First-principles data

When Sr3SnCl8 (I4/mmm) is calculated with r²SCAN+rVV10, the ν of the most intense IR absorption is 127 cm⁻¹, the integrated molar absorption coefficient of the strongest IR line is 592 km/mol per formula unit, the total integrated infrared absorption intensity per unit volume is 7.04 km/mol per Å³, the ratio of strongest-line to total infrared intensity (I_max/I_tot) is 25 % and the maximum zone-center phonon frequency without the nonanalytic correction is 216 cm⁻¹. When zinc-blende BeSe is calculated with r²SCAN, the mass per unit volume is 4.25 g/cm^3 and the cohesive energy per atom is 4.10 eV atom⁻¹. Experiment gives it a density of 4.315 g/cm³ (sphalerite) and a cohesive energy of 725 kJ/mol, or 3.76 eV per atom (heats of formation). We ran G0W0 with the Bethe-Salpeter equation (from r²SCAN) on MgSn2O5 (Cmcm) and found that its lowest zero-momentum exciton energy EX (G0W0/BSE) is 4.22 eV and its theoretical excitonic binding energy entering the optical bandgap is 0.33 eV. When FeTaTe3 (P21/m) (start: HSE06) is calculated with spin-polarised G0W0@HSE06, the HSE06+G0W0 offset of the lowest empty d level above the conduction band minimum is 0.00 eV.